Computed values

[MACE-MPA-0+D3(BJ) (machine-learned potential)] H2CdO2 (P-3m1), sheet, 4 layers: cleavage energy = 0.47 J m⁻²
[DFT-PBE] orthorhombic tantalum oxide (Ta₂O₅) (Cmmm), (010)-oriented surface, 19.4 Å thick layer: VBM depth below vacuum = 5.53 eV
[DFT-PBE] monoclinic scandium gallium aluminum nitride (ScGa₂Al₃N₆) (C2/m) (remark: doubtful: it includes the strain energy of another functional's geometry): E_form = -0.85 eV/atom
[DFT (LDA)] hexagonal tungsten molybdenum nitride (W₂MoN₃) (P6̄m2): lattice constant a = 2.839 angstrom, cell parameter along the c axis = 8.535 angstrom